DFT results

At the SevenNet-l3i5 (machine-learned potential) level, Cd5SSe2Te2 (R3m, no. 160) shows a bulk modulus B_0 of 39 GPa. At the PBE+D4 level, In2TeSe (R3m) shows a bulk modulus B_0 of 26 GPa. According to SCAN, Al3PBiSb (P3m1, no. 156) has a bulk modulus B_0 of 60 GPa. According to PET-MAD-S 1.6+D3(BJ) (machine-learned potential), In7P3Sb4 (R3m, no. 160) has a bulk modulus B_0 of 52 GPa.